{"formula": "the reaction cyclo[CCHCH(O)CHCHCH]* → cyclo[CCCH(O)CHCHCH]* + H* on Mo(110)", "xc": "rev-vdW-DF2", "remark": "not checked against measurements", "ΔrE for separately adsorbed species [eV]": -0.09}
{"formula": "substitutional phosphorus on an titanium site in a-Ti42C17N41", "case": "mean over sites", "xc": "DFT (r2SCAN)", "remark": "not checked against measurements; a learned potential made the glass; sites were chosen for an easy hop of the host's atom", "vacancy-mediated migration barrier into an adjacent Ti vacancy [eV]": 1.63}
{"formula": "amorphous 1:1:2 indium-gallium-zinc oxide", "case": "O atom (bonded to 1 Ga and 2 Zn; to 1 In, 1 Ga and 2 Zn without the defect; 3.54 Å from the defect) at an O vacancy (charge +2; the missing O was bonded to 3 In and 1 Zn; nearest metals In at 2.1 Å, In at 2.2 Å, Zn at 2.4 Å, In at 2.8 Å and Zn at 3.5 Å)", "xc": "DFT (r2SCAN)", "remark": "not checked against measurements; a learned potential made the glass; includes a lasting rearrangement of the glass; without the cell's charged background, about 0.2 eV higher per unit of positive charge; with the core hole its sign may differ", "O 1s binding energy shift in the initial-state approximation, relative to the O mean in the pristine film [eV]": -0.10, "initial-state O 1s core-level binding energy shift relative to the same atom in the defect-free structure [eV]": -0.37}
{"formula": "LaF3(0001)", "case": "ligand transfer F* + BCl3 → Cl* + BFCl2, which hands Cl to a top La atom (originally bonded to 9 F), 1.33 nm² cell", "xc": "HSE06-D3(BJ)//r2SCAN+rVV10", "remark": "not checked against measurements", "adsorption energy before reaction (negative if bound) [eV]": -1.42, "ΔEr from isolated reactants to desorbed products [eV]": -0.84, "energy of the adsorbed products relative to the separated reactants, before desorption [eV]": -1.31, "E_des of the gaseous product [eV]": 0.47}
{"formula": "zinc-blende GeSi", "case": "interstitial nickel (Ni(i)), an ordered alloy, in its lowest form at each charge", "xc": "DFT (r2SCAN)", "remark": "not checked against measurements", "lowest principal value of the force dipole tensor at defect charge q = 0 (positive when it dilates the crystal) [eV]": 2.1, "P2 (q = 0), elastic dipole tensor eigenvalue with P1 ≤ P2 ≤ P3 (positive for expansion) [eV]": 2.1, "largest principal value of the elastic dipole tensor in charge state 0 (positive for lattice expansion) [eV]": 4.8}
{"formula": "pristine (0001) facet of α-phase Al2O3", "case": "Si atom (bonded to N and 3 C; one of 2 alike) of intact adsorbed SiMe3(NHSiMe3), coverage 0.73 per nm²", "xc": "r2SCAN on r2SCAN+rVV10 geometries", "Bader charge on Si in the ground state [e]": 2.84, "Si Bader charge (core-hole state, incl. hole charge) [e]": 2.00, "increase in the adsorbate's Bader electron population with the core hole (an overestimate of the charge transfer)": 0.08, "spread of the Si 2p3/2 initial-state shifts across like atoms (highest minus lowest) [eV]": 0.17}
{"formula": "a Ga dangling bond (backed by three N) with added Cl near the interface of SiO2 on the polar faces of GaN", "case": "0.7 Å into the GaN from interface 1, the Ga face, (0001), of GaN against SiO2", "xc": "hybrid DFT (HSE06)", "remark": "one site in one model; the passivant also bonds to other atoms; this method missed its lab check", "isotropic part of the 35Cl hyperfine tensor at the atom with the largest spin, charge state +1 [MHz]": 28.0}
{"formula": "Ca_Al at the 180° domain wall parallel to (11-20) in hexagonal wurtzite AlN", "case": "the armchair inversion boundary, charge -1, one defect per 107 Å² of wall", "xc": "PBEsol on r2SCAN+rVV10 geometries", "remark": "not checked against measurements; uncorrected for its images' field, which can attract the wall", "domain-wall binding energy of the defect (positive = bound) [eV]": 0.049, "absolute difference in defect energy between the two domains [eV]": 0.000}